Within r2SCAN+D3(BJ), beta-V2O5 (P21/m) is found to have a formation energy of -2.44 eV per atom. Measurements on V2O5 (Pmmn) find a formation enthalpy of -1600 kJ/mol (298 K).